Calculated properties

Crystal & Symmetry & Theory & Result \\
\hline
cubic Ga4As3N & P-43m & PET-OMAD-S (machine-learned potential) & shear modulus (Hill average) 45.58 GPa; Young's modulus (Hill average) 115.4 GPa; highest zone-centre vibration of the computed cell 437.4 cm⁻¹; energy of mixing from GaAs and GaN in the F-43m structure 176.3 meV/atom; Poisson's ratio (Hill average) 0.265; Vickers hardness (empirical estimate) 6.883 GPa \\
tetragonal TiTaMo2 & P4mm & EAM (force field) & shear modulus (Hill average) 85.17 GPa; Young's modulus (Hill average) 223.6 GPa; elastic constant C11 292.9 GPa; elastic constant C12 155.4 GPa; elastic constant C13 154.3 GPa; elastic constant C33 276.5 GPa \\
trigonal HgZnS2 & P3m1 & Stillinger-Weber (force field) & shear modulus (Hill average) 28.08 GPa; Young's modulus (Hill average) 76.04 GPa; elastic constant C11 130.3 GPa; elastic constant C12 67.35 GPa; elastic constant C13 63.89 GPa; elastic constant C33 130.0 GPa \\
MgAl2GeN4 & I-4 & PET-OMAD-S (machine-learned potential) & shear modulus (Hill average) 98.98 GPa; Young's modulus (Hill average) 250.0 GPa; elastic constant C11 252.8 GPa; elastic constant C12 137.4 GPa; elastic constant C13 136.1 GPa; elastic constant C33 258.2 GPa \\